Simulation summary

Crystal & Space group & Functional & Formation energy [eV/atom] \\
\hline
Zn3AsI2Cl & Pm & r2SCAN+rVV10 & -0.64 \\
MoLiNa$_{2}$Cl$_{6}$ & R3 & r2SCAN+U & -1.75 \\
HfY$_{2}$K$_{2}$Te$_{6}$ & C2/m & r2SCAN+rVV10 & -1.45 \\
Ca$_{2}$SrF$_{7}$ & Cm & DFT (r2SCAN) & -3.76 \\
UCeRb$_{2}$O$_{6}$ & Fm$\bar{3}$m & DFT (r2SCAN) & -3.07 \\
TiZn6 & R-3m & DFT (r2SCAN) & -0.12 \\
PbHgNpCl6 & P-31c & r2SCAN+rVV10 & -1.60 \\
Ti$_{4}$CSb$_{2}$ & I4/mmm & DFT (r2SCAN) & -0.66 \\
NaCSO$_{3}$Cl$_{3}$·H$_{2}$O & P2$_{1}$/c & r2SCAN+rVV10 & -1.09 \\
PuPa$_{4}$O$_{10}$ & R$\bar{3}$m & DFT (r2SCAN) & -3.85 \\
Cu$_{10}$ScLa & Pmmm & DFT (r2SCAN) & -0.14 \\
TiMnSr$_{2}$O$_{5}$ & Ima2 & r2SCAN+U & -3.02 \\